Computed values

When V2O5 (Pmmn) is measured, the formation enthalpy is -373 kcal/mol (298 K).
Task: estimate the GGA-PBEsol result for V2O5 (divanadium pentoxide) (Fdd2, No. 43).
Answer: energy of formation -2.3 eV per atom

Task: estimate the r²SCAN result for Al11Tc4 (P-1, No. 2).
Answer: energy of formation -0.4 eV per atom